Computed values

Calculations on ZnO (P63mc) with Ti on 6.25% of the Zn sites (2.6×10²¹ cm⁻³) (periodic array of neutral dopants, at the undoped r2SCAN lattice, no spin-orbit coupling) with LAK on r2SCAN geometries (remark: not checked against measurements; dopant states pin the Fermi level, so the carrier count is an estimate) yield a shift of the valence band edge on doping (aligned at the host's cores) of -0.022 eV, a spectral weight kept by the valence band edge of 73 %, a share of the valence band edge on Ti of 0.2 %, a spin splitting of the valence band edge (minority minus majority) of 0.001 eV, a shift of the conduction band edge on doping (aligned at the host's cores) of 0.025 eV and a spectral weight kept by the conduction band edge of 96 %.
With r²SCAN, we obtain for the point defect B_i in C [No. 227] (lowest-energy structure taken separately for each charge) a relaxation volume (charge +1, Fermi level at the valence band top) of 11.2 Å³, a relaxation volume (charge +1, Fermi level at the conduction band bottom) of 12.0 Å³, a slope of the formation energy with tensile biaxial strain in the (001) plane (charge +1, Fermi level at the valence band top, minimum over orientations) of -680 meV/%, a slope of the formation energy with tensile biaxial strain in the (001) plane (charge +1, Fermi level at the valence band top, maximum over orientations) of -328 meV/%, a slope of the formation energy with tensile strain under uniaxial stress along [110] (charge +1, Fermi level at the valence band top, minimum over orientations) of -336 meV/% and a slope of the formation energy with tensile strain under uniaxial stress along [110] (charge +1, Fermi level at the valence band top, maximum over orientations) of -111 meV/%.
With ωB97M-V/SMD//B3LYP-D4, we obtain for the first transition state in the aqueous oxidation of the Ge-Ge bond of Ge(OH)3-GeH3 (a cluster model of germanium) by HO2⁻ (3 further explicit waters, etchant at 1 mol/L, multistep oxidation; at this point: Ge-O forms) a Ge-Ge Wiberg bond order (bond to the leaving group) of 0.90, an intrinsic atomic orbital charge on the central Ge of 1.35 e, an intrinsic atomic orbital charge on the leaving Ge of 0.24 e and a Ge-O Wiberg bond order (forming bond) of 0.10.
Calculations on a recoil event initiated on the magnesium sublattice of MgO (magnesium oxide) [No. 225] (primary knock-on atom with 6 bonds to O, directed along [-0.1 0.11 -1], 8° from head-on with a bonded neighbor, aimed 0.3 Å wide of the O atom 2.1 Å ahead, 184-atom system at 0 K) with r2SCAN molecular dynamics (remark: this method missed its lab check in oxides; from the kinematics of one head-on collision with a free atom) yield a minimum H ion energy to give the threshold recoil (for any lasting damage) of 608 eV, a minimum He ion energy to give the threshold recoil (for any lasting damage) of 192 eV, a minimum B ion energy to give the threshold recoil (for any lasting damage) of 109 eV, a minimum F ion energy to give the threshold recoil (for any lasting damage) of 94.4 eV, a minimum Ar ion energy to give the threshold recoil (for any lasting damage) of 98.9 eV and a minimum As ion energy to give the threshold recoil (for any lasting damage) of 126 eV.